Simulation summary

Compound	Symmetry	System	Theory	Remark	Result
Si$_3$GeO$_8$	P3m1	-	GGA-PBEsol	-	crystal density 2.191 g/cm³; average nearest-neighbor distance ⟨d$_{NN}$⟩ 1.617 Å; cell length a 5.340 Å; lattice constant c 8.743 Å; mean interatomic distance between silicon and its 4 nearest neighbouring atoms 1.614 Å; mean interatomic distance between germanium and its 4 nearest neighbouring atoms 1.705 Å
Cs$_2$MgTiBr$_6$	P-3m1	-	optB88-vdW	-	maximum local spin moment 1.639 μ_B
Ge5Si3	Pmm2	As substituting for Ge (next to 4 Ge), 1 in 20	GGA-PBEsol	-	theoretical HOMO-LUMO energy gap ΔE$_{HL}$ 0.000 eV
GaAl$_2$Sb$_3$(100) slab	Imm2	d$_{slab}$ = 4.4 Å	revPBE+D3	-	ionization potential 4.76 eV
NbW$_2$CN$_2$	C2	neutral W vacancy, 24 atoms per supercell, pure elements as reference	GGA-PBEsol	-	E$_f$ 1.84 eV
Cu3Au-type MnPt$_3$(111) slab	-	d$_{slab}$ = 11.2 Å	GGA-PBEsol	-	average nearest-neighbor distance ⟨d$_{NN}$⟩ 2.706 Å; height difference between the highest and lowest nuclei in the film 8.977 Å; minimum nearest-neighbour distance 2.680 Å
ZrTi$_2$FeNi$_2$(010) slab	P2$_1$/m	d$_{slab}$ = 6.2 Å	GGA-PBEsol	doubtful	electron work function 4.02 eV
Hf$_3$C$_2$N(110) slab	I4/mmm	d$_{slab}$ = 4.6 Å	GGA-PBEsol	-	surface energy per unit area 2.03 J/m²